Computed values

Crystal & Space group & System & Functional & Remark & Result \\
\hline
Si(001)–SiO2 interface & - & Si atom (bonded to 1 O at 1.63 Å, 1 F at 1.77 Å and 2 Si at 2.32 Å; bonded to the added F; 1.1 Å into the Si from the interface) at a regular Si-Si bond with added F (charge +1; 0.2 Å into the amorphous SiO2 from the interface) in a stack & r²SCAN ΔSCF on HSE06 geometries & atoms' shifts narrowly missed their lab check; one small model of the interface; the frozen core made Si's shifts 12% too large in test molecules & Si 2p binding energy shift with respect to the average in the interior of defect-free silicon 2.91 eV \\
amorphous Si2N2O surface with 1.7 NH2/nm², 3.4 OH/nm² and 3.4 NH/nm² & - & etch step (*O)SiF3 + HF(g) → *OH + SiF4(g) (HF breaking the last Si-O back bond, with a neighbouring group of the surface as the proton's relay; once the site has reacted with 2 HF; the site also has a dative bond to *NH2), the Si atom with initial neighbours F 1.64 Å, F 1.64 Å, F 1.67 Å, N 1.74 Å, O 1.77 Å, cleaving its 1.77 Å bond, 1.18 nm² slab cell & RPBE//r²SCAN+rVV10 & not checked against measurements; one patch of a glass that a learned potential made; one site of one small amorphous model; the reference surface relaxed to a lower form; the surface is metastable, as it has a lower form & ΔE_ads prior to reaction (< 0 when bound) -0.29 eV; reaction energy ΔE at the most favourable site found (isolated reactants to isolated products) -1.39 eV \\
4H-SiC & P63mc & Si on C's site next to interstitial F, 4H polytype, charge +3, on the C site with 4 Si at 1.89 Å, atom: C with 5 Si at 1.89 to 2.06 Å, 4.4 Å from the defect & r²SCAN ΔSCF & such values missed their lab check & carbon 1s core-electron binding energy minus its value at the same site in the defect-free lattice 2.12 eV; C 1s BE shift referenced to the mean over C sites in the pristine host 2.14 eV; C 1s BE shift due to initial-state effects, relative to the same lattice site in the pristine bulk 2.30 eV; screening contribution to the C 1s binding-energy shift with respect to the corresponding site in the pristine crystal -0.18 eV \\
H-passivated Ge(100)-2×1 surface made up of H–Ge–Ge–H dimers & - & band of the skeletal bend at N bonded to two C and Ge (mixed with the skeletal bend at Ge bonded to three Ge and N; the higher in wavenumber of 2 such; one mode per cell) at the reacting site after the step Ge-H* + Hf(NEtMe)4 → Ge-NEtMe* + HfH(NEtMe)3, lateral cell size 1.3 nm² & rev-vdW-DF2 & not checked against measurements; the product may have lower forms & infrared intensity per cell for polarization perpendicular to the surface 0.1 km/mol \\
one N atom on free-standing graphene with a 21.8° tilt boundary of pentagons and heptagons & - & - & transition-state theory on rev-vdW-DF2 on r²SCAN+rVV10 geometries & not checked against measurements; bonds of the sheet break open; only between two bound sites, not for getting free; leaving the opening costs more; rough, by a factor of ten or more; no tunnelling & log10 of the rate constant in s⁻¹ for crossing the barrier through the sheet from the landing site at 25 °C -5.5; log10 of the rate constant in s⁻¹ for crossing the barrier through the sheet from the landing site at 400 °C 4.8 \\
Al(CH3)2Cl adsorbed on Al-terminated γ-TiAl(110) precovered with 6.6 I per nm² & - & simulation cell of 1.37 nm² in the surface plane & r²SCAN+rVV10//rev-vdW-DF2 & the same calculation in rev-vdW-DF2 missed its lab check on clean surfaces; the surface itself rearranges; the layer rearranges into a higher form than its reference, and a lower one may exist; an adsorbed state may be short-lived; may include a further rebuilding of the surface; the slab's lower magnetic state isn't used; it binds differently on the clean surface & ΔΔE_ads vs. clean surface (positive = weaker binding) 0.60 eV \\
diamond cubic silicon & No. 227 & Va_{Si}–Ga_{Si} center, ground-state structure at each charge state q & hybrid DFT (HSE06) & - & P_min (q = +1, E_F at VBM), lowest principal value of the elastic dipole tensor P_ij (P > 0 for expansion) -2.4 eV; intermediate principal value of the force dipole tensor (elastic dipole, positive for dilation of the crystal) in the +1 charge state, E_F at the valence band top -2.4 eV; most positive principal value of the elastic dipole tensor for charge state +1, Fermi level pinned at the VBM (positive for an expansive defect) -1.5 eV \\
amorphous-phase GeO2 & - & one HF molecule, at rest in the lowest-energy site of one cell, centered 2.4 Å from the nearest atom of the pristine glass, shortest contact H–O 1.45 Å & r²SCAN+rVV10 & a learned potential made the glass & rigid-host harmonic ω_max of the guest 2600 1/cm; 2nd highest guest harmonic frequency in the frozen-host approximation 990 1/cm; harmonic vibrational frequency of the guest's 3rd highest mode with the glass atoms frozen 960 1/cm; 4th highest harmonic normal-mode frequency of the gas species with the glass network fixed 340 1/cm; 5th highest harmonic normal-mode frequency of the gas species with the glass network fixed 220 1/cm; 6th highest harmonic normal-mode frequency of the gas species with the glass network fixed 150 1/cm \\